{"formula": "tetragonal Ag2CdSnTe4", "sg": "No. 82", "case": "temperature: 300, mass of: Sn, mass: 28.1", "xc": "Boltzmann equation in r2SCAN, with Sn's mass set to 28.1", "share of the lattice thermal conductivity that is tunnelling between modes at 300 K by the Boltzmann equation in r2SCAN, with one element's mass changed [%]": 6.23, "share of the heat-carrying phonons' scattering that is by four-phonon collisions at 300 K by the Boltzmann equation in r2SCAN, with one element's mass changed [%]": 30.8, "free path beyond which half of the heat is carried at 300 K by the Boltzmann equation in r2SCAN, with one element's mass changed [nm]": 102.6, "lattice thermal conductivity along a at 300 K by the Boltzmann equation in r2SCAN, with one element's mass changed [W/(m K)]": 1.29, "lattice thermal conductivity along b at 300 K by the Boltzmann equation in r2SCAN, with one element's mass changed [W/(m K)]": 1.29, "lattice thermal conductivity along c at 300 K by the Boltzmann equation in r2SCAN, with one element's mass changed [W/(m K)]": 1.29}
{"formula": "tetragonal NaMgBi", "sg": "No. 129", "case": "temperature: 300, mass of: Bi, mass: 121.8", "xc": "Boltzmann equation in r2SCAN+rVV10, with Bi's mass set to 121.8", "share of the lattice thermal conductivity that is tunnelling between modes at 300 K by the Boltzmann equation in r2SCAN, with one element's mass changed [%]": 3.33, "share of the heat-carrying phonons' scattering that is by four-phonon collisions at 300 K by the Boltzmann equation in r2SCAN, with one element's mass changed [%]": 14.4, "free path beyond which half of the heat is carried at 300 K by the Boltzmann equation in r2SCAN, with one element's mass changed [nm]": 19.8, "lattice thermal conductivity along a at 300 K by the Boltzmann equation in r2SCAN, with one element's mass changed [W/(m K)]": 2.96, "lattice thermal conductivity along b at 300 K by the Boltzmann equation in r2SCAN, with one element's mass changed [W/(m K)]": 2.96, "lattice thermal conductivity along c at 300 K by the Boltzmann equation in r2SCAN, with one element's mass changed [W/(m K)]": 1.65}
{"formula": "rhombohedral BaW6O12", "sg": "No. 148", "case": "temperature: 300, grain: 50, mass of: Ba, mass: 24.0", "xc": "Boltzmann equation in r2SCAN, with Ba's mass set to 24", "share of the lattice thermal conductivity that is tunnelling between modes at 300 K by the Boltzmann equation in r2SCAN, with one element's mass changed [%]": 3.44, "share of the heat-carrying phonons' scattering that is by four-phonon collisions at 300 K by the Boltzmann equation in r2SCAN, with one element's mass changed [%]": 3.3, "free path beyond which half of the heat is carried at 300 K by the Boltzmann equation in r2SCAN, with one element's mass changed [nm]": 85.8, "lattice thermal conductivity along a at 300 K by the Boltzmann equation in r2SCAN, with one element's mass changed [W/(m K)]": 5.11, "lattice thermal conductivity along b at 300 K by the Boltzmann equation in r2SCAN, with one element's mass changed [W/(m K)]": 5.11, "lattice thermal conductivity along c at 300 K by the Boltzmann equation in r2SCAN, with one element's mass changed [W/(m K)]": 7.88}
{"formula": "PdSnS", "sg": "P213", "case": "temperature: 300, mass of: S, mass: 55.0", "xc": "Boltzmann equation in r2SCAN+rVV10, with S's mass set to 55", "share of the lattice thermal conductivity that is tunnelling between modes at 300 K by the Boltzmann equation in r2SCAN, with one element's mass changed [%]": 1.00, "share of the heat-carrying phonons' scattering that is by four-phonon collisions at 300 K by the Boltzmann equation in r2SCAN, with one element's mass changed [%]": 4.0, "free path beyond which half of the heat is carried at 300 K by the Boltzmann equation in r2SCAN, with one element's mass changed [nm]": 98.1, "lattice thermal conductivity along a at 300 K by the Boltzmann equation in r2SCAN, with one element's mass changed [W/(m K)]": 10.70, "lattice thermal conductivity along b at 300 K by the Boltzmann equation in r2SCAN, with one element's mass changed [W/(m K)]": 10.70, "lattice thermal conductivity along c at 300 K by the Boltzmann equation in r2SCAN, with one element's mass changed [W/(m K)]": 10.70}
{"formula": "rhombohedral Cs2Ba4Zn5Sn29", "sg": "No. 146", "case": "temperature: 300, mass of: Ba, mass: 39.0", "xc": "Boltzmann equation in r2SCAN+rVV10, with Ba's mass set to 39", "share of the lattice thermal conductivity that is tunnelling between modes at 300 K by the Boltzmann equation in r2SCAN, with one element's mass changed [%]": 33.00, "share of the heat-carrying phonons' scattering that is by four-phonon collisions at 300 K by the Boltzmann equation in r2SCAN, with one element's mass changed [%]": 22.0, "free path beyond which half of the heat is carried at 300 K by the Boltzmann equation in r2SCAN, with one element's mass changed [nm]": 13.3, "lattice thermal conductivity along a at 300 K by the Boltzmann equation in r2SCAN, with one element's mass changed [W/(m K)]": 0.43, "lattice thermal conductivity along b at 300 K by the Boltzmann equation in r2SCAN, with one element's mass changed [W/(m K)]": 0.43, "lattice thermal conductivity along c at 300 K by the Boltzmann equation in r2SCAN, with one element's mass changed [W/(m K)]": 0.42}
{"formula": "tetragonal AlBN2", "sg": "No. 115", "case": "temperature: 300, grain: 20, mass of: B, mass: 27.0", "xc": "Boltzmann equation in r2SCAN, with B's mass set to 27", "share of the lattice thermal conductivity that is tunnelling between modes at 300 K by the Boltzmann equation in r2SCAN, with one element's mass changed [%]": 0.28, "share of the heat-carrying phonons' scattering that is by four-phonon collisions at 300 K by the Boltzmann equation in r2SCAN, with one element's mass changed [%]": 3.1, "free path beyond which half of the heat is carried at 300 K by the Boltzmann equation in r2SCAN, with one element's mass changed [nm]": 61.9, "lattice thermal conductivity along a at 300 K by the Boltzmann equation in r2SCAN, with one element's mass changed [W/(m K)]": 69.51, "lattice thermal conductivity along b at 300 K by the Boltzmann equation in r2SCAN, with one element's mass changed [W/(m K)]": 69.51, "lattice thermal conductivity along c at 300 K by the Boltzmann equation in r2SCAN, with one element's mass changed [W/(m K)]": 47.62}
{"formula": "tetragonal LiCuBeSiS4", "sg": "No. 82", "case": "temperature: 300, mass of: Cu, mass: 7.0", "xc": "Boltzmann equation in r2SCAN, with Cu's mass set to 7", "share of the lattice thermal conductivity that is tunnelling between modes at 300 K by the Boltzmann equation in r2SCAN, with one element's mass changed [%]": 0.41, "share of the heat-carrying phonons' scattering that is by four-phonon collisions at 300 K by the Boltzmann equation in r2SCAN, with one element's mass changed [%]": 9.2, "free path beyond which half of the heat is carried at 300 K by the Boltzmann equation in r2SCAN, with one element's mass changed [nm]": 170.1, "lattice thermal conductivity along a at 300 K by the Boltzmann equation in r2SCAN, with one element's mass changed [W/(m K)]": 23.93, "lattice thermal conductivity along b at 300 K by the Boltzmann equation in r2SCAN, with one element's mass changed [W/(m K)]": 23.93, "lattice thermal conductivity along c at 300 K by the Boltzmann equation in r2SCAN, with one element's mass changed [W/(m K)]": 29.90}
{"formula": "K8SnBi4", "sg": "Fd-3m", "case": "temperature: 300, mass of: K, mass: 132.9", "xc": "Boltzmann equation in r2SCAN+rVV10, with K's mass set to 132.9", "share of the lattice thermal conductivity that is tunnelling between modes at 300 K by the Boltzmann equation in r2SCAN, with one element's mass changed [%]": 19.02, "share of the heat-carrying phonons' scattering that is by four-phonon collisions at 300 K by the Boltzmann equation in r2SCAN, with one element's mass changed [%]": 7.6, "free path beyond which half of the heat is carried at 300 K by the Boltzmann equation in r2SCAN, with one element's mass changed [nm]": 28.2, "lattice thermal conductivity along a at 300 K by the Boltzmann equation in r2SCAN, with one element's mass changed [W/(m K)]": 0.47, "lattice thermal conductivity along b at 300 K by the Boltzmann equation in r2SCAN, with one element's mass changed [W/(m K)]": 0.47, "lattice thermal conductivity along c at 300 K by the Boltzmann equation in r2SCAN, with one element's mass changed [W/(m K)]": 0.47}
{"formula": "emplectite (BiCuS2)", "case": "temperature: 300, mass of: Cu, mass: 209.0", "xc": "Boltzmann equation in r2SCAN+rVV10, with Cu's mass set to 209", "share of the lattice thermal conductivity that is tunnelling between modes at 300 K by the Boltzmann equation in r2SCAN, with one element's mass changed [%]": 5.11, "share of the heat-carrying phonons' scattering that is by four-phonon collisions at 300 K by the Boltzmann equation in r2SCAN, with one element's mass changed [%]": 13.4, "free path beyond which half of the heat is carried at 300 K by the Boltzmann equation in r2SCAN, with one element's mass changed [nm]": 85.2, "lattice thermal conductivity along a at 300 K by the Boltzmann equation in r2SCAN, with one element's mass changed [W/(m K)]": 2.25, "lattice thermal conductivity along b at 300 K by the Boltzmann equation in r2SCAN, with one element's mass changed [W/(m K)]": 3.21, "lattice thermal conductivity along c at 300 K by the Boltzmann equation in r2SCAN, with one element's mass changed [W/(m K)]": 1.55}
{"formula": "antipolar orthorhombic HfO2", "case": "temperature: 300, mass of: Hf, mass: 91.2", "xc": "Boltzmann equation in r2SCAN, with Hf's mass set to 91.2", "share of the lattice thermal conductivity that is tunnelling between modes at 300 K by the Boltzmann equation in r2SCAN, with one element's mass changed [%]": 4.43, "share of the heat-carrying phonons' scattering that is by four-phonon collisions at 300 K by the Boltzmann equation in r2SCAN, with one element's mass changed [%]": 2.1, "free path beyond which half of the heat is carried at 300 K by the Boltzmann equation in r2SCAN, with one element's mass changed [nm]": 54.2, "lattice thermal conductivity along a at 300 K by the Boltzmann equation in r2SCAN, with one element's mass changed [W/(m K)]": 14.92, "lattice thermal conductivity along b at 300 K by the Boltzmann equation in r2SCAN, with one element's mass changed [W/(m K)]": 12.29, "lattice thermal conductivity along c at 300 K by the Boltzmann equation in r2SCAN, with one element's mass changed [W/(m K)]": 14.29}
{"formula": "orthorhombic Zn2SiS2", "sg": "No. 44", "case": "temperature: 300, grain: 20, mass of: Zn, mass: 28.0", "xc": "Boltzmann equation in r2SCAN, with Zn's mass set to 28", "share of the lattice thermal conductivity that is tunnelling between modes at 300 K by the Boltzmann equation in r2SCAN, with one element's mass changed [%]": 2.01, "share of the heat-carrying phonons' scattering that is by four-phonon collisions at 300 K by the Boltzmann equation in r2SCAN, with one element's mass changed [%]": 8.5, "free path beyond which half of the heat is carried at 300 K by the Boltzmann equation in r2SCAN, with one element's mass changed [nm]": 143.3, "lattice thermal conductivity along a at 300 K by the Boltzmann equation in r2SCAN, with one element's mass changed [W/(m K)]": 20.76, "lattice thermal conductivity along b at 300 K by the Boltzmann equation in r2SCAN, with one element's mass changed [W/(m K)]": 15.22, "lattice thermal conductivity along c at 300 K by the Boltzmann equation in r2SCAN, with one element's mass changed [W/(m K)]": 17.94}
{"formula": "cubic Y2Si2O7", "sg": "No. 227", "case": "temperature: 300, mass of: Y, mass: 22.2", "xc": "Boltzmann equation in r2SCAN, with Y's mass set to 22.2", "share of the lattice thermal conductivity that is tunnelling between modes at 300 K by the Boltzmann equation in r2SCAN, with one element's mass changed [%]": 10.57, "share of the heat-carrying phonons' scattering that is by four-phonon collisions at 300 K by the Boltzmann equation in r2SCAN, with one element's mass changed [%]": 4.3, "free path beyond which half of the heat is carried at 300 K by the Boltzmann equation in r2SCAN, with one element's mass changed [nm]": 27.1, "lattice thermal conductivity along a at 300 K by the Boltzmann equation in r2SCAN, with one element's mass changed [W/(m K)]": 9.03, "lattice thermal conductivity along b at 300 K by the Boltzmann equation in r2SCAN, with one element's mass changed [W/(m K)]": 9.03, "lattice thermal conductivity along c at 300 K by the Boltzmann equation in r2SCAN, with one element's mass changed [W/(m K)]": 9.03}